DFT results

Crystal	Functional	Closest atomic contact across the interface [angstrom]	Dipole potential step across the interface [eV]
TiGa3(001)/tungsten trioxide (001) stack	r2SCAN+rVV10	1.89	-1.67